r2SCAN+rVV10 predicts that Ni_5 cluster on the clean TiC(100) surface (most stable three-dimensional or standing geometry) has a minimum Ni-Ni interatomic distance in the cluster of 2.33 Å, a nearest-neighbor distance to a surface C atom of 1.83 Å, a cluster net charge from Bader analysis of 0.02 e, a ms of the cluster (Hirshfeld, net) of 2.3 Bohr magnetons and an E_adh (vs. isolated cluster at its as-adsorbed geometry, positive if bound) of 9.16 eV.